Calculated properties

Q: What does HSE06 on r2SCAN+rVV10 geometries give for w-AlN with 6.25% Zr and 2.08% compensating vacancies on the cation sublattice ((0001) epitaxial film, biaxial strain of -3%, alloy modelled by one Al44Zr3N48 SQS, spatially uniform P reversal passing through hexagonal BN-like layers) (remark: not checked against measurements)?
A: The ferroelectric switching barrier is 544.6 meV per formula unit.

Task: estimate the r2SCAN+rVV10 result for the reaction In(CH3)2* + H* → InCH3* + CH4(g) (elimination from an adsorbed fragment; the group's CH3 leaves with the other site's H) at two bonded surface atoms (Al-H and N-In(CH3)2) on otherwise clean AlN(10-10) (slab area 1.23 nm² per cell) (remark: its k-points omit Γ, so the gap may be too wide; the surface rearranged as it relaxed).
Answer: E_HOMO − E_vac of the slab before the reaction step -5.80 eV and E_LUMO of the slab vs. vacuum (before the step) -2.47 eV

Q: What does PBE0-D3(BJ)/SMD//B3LYP-D4 give for the reaction H2O2 + Zr(OH)(OSiH3)3 → Zr(OH)(OOH)(OSiH3)2 + SiH3(OH) in aqueous solution (un-ionized molecules at 1 M in pure water, without explicit solvation) (remark: checked against only a few measurements)?
A: The free energy of reaction ΔGr (T = 25 °C) is 16.3 kJ/mol.

Task: estimate the r2SCAN meta-GGA result for a free-standing 0.66 nm thick (110) film of Os2Al3 in I4/mmm (3-atomic-layer-thick film) (remark: this method missed its lab check on elements' work functions).
Answer: work function 4.81 eV

Q: What does r2SCAN+rVV10 give for a C atom (in C2H8NOTi; bonded to 3 H and N; one of 2 alike) of the adsorbed product of the step (O)2Ti(NMe2)2* + H2O → (O)2Ti(NMe2)(OH)* + HNMe2 (earlier: Ti(NMe2)4 binds at O-H and loses NMe2 as HNMe2, then the grafted group loses NMe2 as HNMe2 to another O-H) on hydroxylated anatase TiO2(001), with 4.7 terminal OH per nm² (coverage 0.78 per nm²) (remark: the real surface's full reconstruction is left out; one NMe2 had taken a further hydrogen beforehand, which the equation doesn't show; the product may have lower forms)?
A: The d_C-H is 1.09 Å, the d_C-N is 1.48 Å and the height along the surface normal, measured from the adsorbate-free slab's topmost heavy atom is 2.6 Å.

Q: What does r2SCAN on r2SCAN+rVV10 geometries give for γ-InSe (R3m) with 2 % of the Se atoms substituted by P, i.e. 3.4×10²⁰ P per cm³ (bulk layered material, dopants in the neutral charge state, periodically repeated, on the site beside 3 In below the midplane of its layer (along z), pristine-host r2SCAN+rVV10 cell, 3m point symmetry, without SOC) (remark: the same calculation in HSE06 missed its lab check; another form is close in energy, and other methods may prefer it)?
A: The optical (conductivity) effective mass of holes in the c direction (undoped host, RBA, same carrier density) is 0.212 m_0 and the conductivity effective mass perpendicular to c for the undoped host with rigid bands at the same hole concentration is 1.41 m_0.

Task: estimate the HSE06-D3//r2SCAN+rVV10 result for Si2H6 adsorbate on Si(111) with a complete Si–Cl termination layer (intact molecule, surface coverage 0.87 nm^-2) (remark: not checked against measurements; at best metastable, as a reacted form is lower in r2SCAN+rVV10).
Answer: E_ads (negative for stable adsorption) -0.28 eV

Task: estimate the r2SCAN+rVV10 on r2SCAN geometries result for cleavage through a sheet of Se on Ir sites in the (111) plane of Ir in Fm-3m (3.91 Se per nm² or 1 per 4 primitive cells of the plane, neutral cell, cut between atomic planes 2.22 Å apart) (remark: not checked against measurements).
Answer: ideal work of separation to form two relaxed surfaces 4.06 J/m^2

Q: What does RPBE//rev-vdW-DF2 give for the reaction Zr(CH3O)* + H* → Zr* + CH3OH* on Al-terminated D023-ZrAl3(110) (remark: this method puts whole depositions too far uphill)?
A: The reaction energy relative to isolated adsorbed species, without coadsorbate interactions is 1.86 eV.

Task: estimate the one-shot HSE06 on r2SCAN+rVV10 orbitals and geometries result for a free-standing (111) slab of polar orthorhombic (Pca21) HfO2 with 6 cation layers (polar axis along c, 1×2 supercell (90 Å²) with 2 OH⁻ adsorbed on the positive surface and 2 H⁺ on the negative surface, 2 Al substituting for Hf and 1 oxygen vacancy, dopants in the outermost cation layer of the negative polar surface) (remark: not checked against measurements; includes a lasting rearrangement of the host; sensitive to the arrangement of H; the k-mesh can miss a band edge).
Answer: ionization potential of the positively poled surface 7.26 eV, VBM depth below the vacuum level of the negative polar face 6.99 eV, electron affinity of the positive polar surface 1.70 eV, electron affinity of the negative polar surface 1.42 eV and theoretical electronic band gap (counting any surface states) 5.6 eV

Q: What does HSE06 ΔSCF on r2SCAN+rVV10 geometries give for an O atom (bonded to C; one of 5 alike) of intact adsorbed Mo(CO)6 on F-terminated amorphous HfO2 (6.7 F nm⁻²) (surface concentration Γ = 0.84 nm⁻²) (remark: not checked against measurements; one small patch, and a learned potential made the glass; the surface is metastable, as it has a lower form)?
A: The core-level O 1s binding-energy shift relative to O bonded to C in gaseous hexacarbonylmolybdenum is 0.06 eV.

Task: estimate the r2SCAN meta-GGA result for an In atom (bonded to 6 O; 3.61 Å from the defect) at an O vacancy (charge +2; the missing O was bonded to 4 In; nearest metals In at 1.8 Å, In at 2.3 Å, In at 2.5 Å, In at 2.8 Å and Ga at 3.5 Å) in amorphous In-Ga mixed oxide with a molar In-to-Ga ratio of 2:1 (remark: not checked against measurements; a learned potential made the glass; includes a lasting rearrangement of the glass; without the cell's charged background, about 0.2 eV higher per unit of positive charge; with the core hole its sign may differ).
Answer: In 1s XPS binding energy shift (initial-state approximation) referenced to the mean of all In sites in the defect-free film -0.28 eV and initial-state chemical shift of the In 1s XPS binding energy from the same atom's defect-free value 0.06 eV

Task: estimate the HSE06 hybrid DFT result for substitutional B on a threefold-coordinated Ge site with three Ge neighbors near the GeO2/Ge(001) interface (0.8 Å deep in Ge, measured from interface 1) (remark: one site in one model; one charge is only metastable; this method missed its lab check).
Answer: ε(-1/-2) − E_VBM, Ge 0.99 eV

Q: What does HISS give for interstitial O in amorphous InGaZnO4 (cooling rate of 270 × 10¹² K/s) (at a site where it rests at charge 0 as a peroxide ion, with O bonded to Ga at 1.84 Å, Zn at 2.01 Å, and O bonded to In at 2.13 Å) (remark: a learned potential made the glass; not checked against measurements, and a related check on crystals missed; a single hole may be bound too weakly; one site in one model; a lower form of another sort isn't counted)?
A: The (2-/-) thermodynamic transition level below the conduction band edge is 1.94 eV and the (2-/-) thermodynamic transition level above the valence band edge is 1.25 eV.

Task: estimate the HSE06 on r2SCAN geometries result for an In atom (bonded to 6 O; 2.67 Å from the defect) at interstitial H (charge -1; as a hydroxyl; nearest metals Ga at 2.5 Å, In at 2.7 Å, In at 2.9 Å, In at 2.9 Å and In at 3.0 Å) in amorphous indium gallium zinc oxide with an atomic ratio of In:Ga:Zn = 3:2:1 (remark: such values missed their lab check, which had only other elements; a learned potential made the glass; it may ionize in a larger cell; metals trap two of the electrons, and in HSE06 such forms are almost never as stable as charge +1; includes a lasting rearrangement of the glass).
Answer: ¹¹⁵In nuclear quadrupole coupling constant (C_Q) 48 MHz

Q: What does r2SCAN molecular dynamics give for one impact of a neutral 50 eV Ar atom on pristine ruthenium (0001) surface (normal incidence, impact parameters 0.77 Å to top-layer Ru and 1.30 Å to Ru at depth 2.0 Å, slab at 0 K, depth measured from the topmost host atom, positive inward) (remark: one trajectory, not a mean)?
A: The slab kinetic energy at 0.8 fs is 0.00 eV, the slab kinetic energy at 5 fs is 0.00 eV, the slab kinetic energy at 9.2 fs is 0.00 eV, the slab kinetic energy at 13.4 fs is 0.00 eV, the slab kinetic energy at 17.8 fs is 0.23 eV and the slab kinetic energy at 22 fs is 6.55 eV.

Q: What does ωB97X-D3(BJ) give for the reactant complex of the gas-phase protolysis Mo((CH3)3CN)2(N(CH3)2)2 + HCOOH → Mo((CH3)3CN)2(N(CH3)2)(HCOO) + HN(CH3)2 (singlet state)?
A: The scissile Mo–N bond distance is 2.02 Å, the Mo–N Mayer BO (bond cleaved in the reaction) is 0.69, the scissile H–O bond distance is 1.03 Å, the H–O Mayer BO (bond cleaved in the reaction) is 0.83, the Mo–O separation for the bond created by the reaction is 3.78 Å and the Mayer bond order of the Mo–O bond formed in the reaction is 0.02.

Task: estimate the r2SCAN+rVV10 result for the reaction Sn-O + HBr → Sn-Br + H-O of one molecule with one Sn-O bond in amorphous SnO2 (at one 1.93 Å bond picked for a low transition state, with the attacked Sn bonded to 5 O, and the leaving O to 2 Sn at an angle of 128° to the bond) (remark: this method missed its lab check on reaction energies; a learned potential made the glass; the search is unsure in glasses with a metal; the molecule falls apart with no barrier; the attacked bond doesn't fully break).
Answer: reaction energy relative to the gas-phase molecule and the pristine glass (negative = exothermic) 0.30 eV

Q: What does HSE06 hybrid DFT give for an Os dopant on a Ti site (Os_Ti) in antiferrodistortive strontium titanate (charge +2, spin 1, about C1 symmetry, nucleus: Sr with 12 O at 2.66 to 2.88 Å, 3.42 Å from the atom with the most spin, mean of 2 alike) (remark: some of the distortion may be the host's own; the isotropic part lacks core polarization)?
A: The isotropic hyperfine interaction constant A_iso for ⁸⁷Sr is -0.55 MHz and the axial part (A∥ − A_iso)/2 of the ⁸⁷Sr hyperfine interaction is -0.12 MHz.

Task: estimate the ωB97M-V//r2SCAN+rVV10 result for the reaction La* + 3 Cl* + 2 CF3COOH(g) → La vacancy + LaCl(CF3COO)2(g) + 2 HCl(g) at a top La atom (originally bonded to 8 Cl) on LaCl3(10-10) surface (1.96 nm^2 surface supercell) (remark: r2SCAN+rVV10 missed its lab check on which materials etch).
Answer: overall reaction energy per atom removed 4.94 eV

Q: What does rev-vdW-DF2 on r2SCAN+rVV10 geometries give for the reaction Si-H + HBr → Si-Br + H2 of one molecule with one Si-H bond in a-Si:H supercell of composition H12Si108 (hydrogen atomic fraction 10%) (at one representative 1.5 Å bond, attacked Si with bond lengths Si–H 1.50 Å and Si–Si 2.38, 2.39 and 2.41 Å, leaving H bonded to 1 Si) (remark: barely checked against measurements; a learned potential made the glass; probably about 0.2 eV too low, to judge by coupled cluster on molecules)?
A: The activation energy relative to the molecule's lowest-energy state next to the bond is 0.01 eV.

Q: What does r2SCAN+rVV10 give for one Cl2 molecule in amorphous GeS2 (at one cell's lowest site, centred 3.15 Å from the nearest atom of the undisturbed glass, closest contact Cl to S 3.07 Å, at rest) (remark: a learned potential made the glass; for the intact gas, which may also react with the glass)?
A: The net Bader charge on the molecule is -0.10 e, the length of the intramolecular bond (r_intra) is 2.023 Å, the maximum host-atom displacement is 0.24 Å and the glass strain energy is 0.06 eV.

Q: What does r2SCAN+rVV10 give for BaZrO3 (perovskite, 8 f.u. cell, 1 Y in place of Zr, 1 F in place of O) (stress-free monoclinic Cm phase, most stable ordering found, pseudocubic frame with a ≤ b ≤ c) (remark: this method missed its lab check; the cell is polar, so this may be a frozen ferroelectric's response)?
A: The wavenumber of the soft transverse optical phonon polarised along a is 109 1/cm, the soft-mode frequency along the b axis is 196 1/cm, the frequency of the soft mode polarized along c is 196 1/cm, the soft-mode dielectric strength normalised to the sum over all polar phonons (E ∥ a) is 0.38, the b-axis soft-mode contribution normalized to the b-axis ionic dielectric constant is 0.13 and the fractional soft-mode contribution to ε_ion along c is 0.13.

Q: What does r2SCAN+rVV10 give for an O vacancy near the interface of amorphous SiO2 on single-layer MoS2 (5.5 Å deep in the a-SiO2 layer measured from interface 2, bonded to 2 Si) (remark: one site in one model; shallow levels aren't counted)?
A: The charge state stable throughout the bandgap of single-layer MoS2 is 0.00 e.